Computed values

## ordered Ga$_{0.5}$Al$_{0.5}$Sb (#115)
PET-MAD-S 1.6 (machine-learned potential) results
G$_H$: 26.90 GPa
VRH-averaged elastic modulus E: 68.43 GPa
C$_{11}$: 91.43 GPa
C$_{12}$: 20.31 GPa
C$_{13}$: 38.02 GPa
C$_{33}$: 73.98 GPa

## In (#166)
PET-OMAD-S (machine-learned potential) results
remark: doubtful: it relaxed to a cell whose proportions differ from the given one's by over 8%
G$_H$: 5.36 GPa
VRH-averaged elastic modulus E: 15.41 GPa
C$_{11}$: 55.05 GPa
C$_{12}$: 36.79 GPa
C$_{13}$: 32.56 GPa
C$_{33}$: 59.13 GPa
experiment: In (A6, I4/mmm): shear modulus 3.68 GPa, Young's modulus 10.6 GPa

## Ni$_8$CoMn$_3$ (#123)
MEAM (force field) results
G$_H$: 71.86 GPa
VRH-averaged elastic modulus E: 189.9 GPa
C$_{11}$: 240.3 GPa
C$_{12}$: 143.2 GPa
C$_{13}$: 145.3 GPa
C$_{33}$: 244.8 GPa

## Ni$_8$CoFe$_3$ (#10)
MACE-MPA-0 (machine-learned potential) results
G$_H$: 101.2 GPa
VRH-averaged elastic modulus E: 260.9 GPa

## CaTeO$_4$ (#180)
MACE-MPA-0 (machine-learned potential) results
G$_H$: 17.20 GPa
VRH-averaged elastic modulus E: 46.53 GPa
C$_{11}$: 92.15 GPa
C$_{12}$: 36.53 GPa
C$_{13}$: 29.24 GPa
C$_{33}$: 98.98 GPa

## Nb$_2$YLaO$_8$ (#5)
MACE-MPA-0+D3(BJ) (machine-learned potential) results
G$_H$: 54.75 GPa
VRH-averaged elastic modulus E: 144.0 GPa

## MoReN$_2$O$_2$ (#7)
CHGNet 0.3.0 (machine-learned potential) results
G$_H$: 48.77 GPa
VRH-averaged elastic modulus E: 135.5 GPa
Poisson's ratio (Voigt–Reuss–Hill average): 0.390
polycrystalline longitudinal elastic wave velocity v$_l$: 5.516 km s⁻¹
isotropic aggregate V$_S$: 2.345 km s⁻¹
elastic-constant Debye temperature T$_D$: 358.4 K

## VCrP$_2$ (#164)
PET-OMat-S (machine-learned potential) results
G$_H$: 129.1 GPa
VRH-averaged elastic modulus E: 311.4 GPa
C$_{11}$: 258.4 GPa
C$_{12}$: 80.09 GPa
C$_{13}$: 146.9 GPa
C$_{33}$: 405.4 GPa

## GaLiCs$_2$Br$_6$ (#123)
SevenNet-l3i5 (machine-learned potential) results
G$_H$: 8.41 GPa
VRH-averaged elastic modulus E: 20.99 GPa
C$_{11}$: 31.56 GPa
C$_{12}$: 12.81 GPa
C$_{13}$: 7.74 GPa
C$_{33}$: 15.41 GPa

## AlAgCs$_2$F$_6$ (#225)
DFT-PBEsol results
G$_H$: 12.37 GPa
VRH-averaged elastic modulus E: 34.41 GPa
C$_{11}$: 61.22 GPa
C$_{12}$: 48.54 GPa
C$_{44}$: 19.30 GPa

## In$_3$Ta$_2$ (#83)
PET-OMat-S (machine-learned potential) results
G$_H$: 34.62 GPa
VRH-averaged elastic modulus E: 93.51 GPa
C$_{11}$: 153.0 GPa
C$_{12}$: 97.56 GPa
C$_{13}$: 68.34 GPa
C$_{33}$: 165.7 GPa

## Tl3SbTe3 (R3m)
PET-MAD-S 1.6 (machine-learned potential) results
G$_H$: 5.10 GPa
VRH-averaged elastic modulus E: 13.80 GPa
C$_{11}$: 20.36 GPa
C$_{12}$: 12.27 GPa
C$_{13}$: 11.54 GPa
C$_{33}$: 31.17 GPa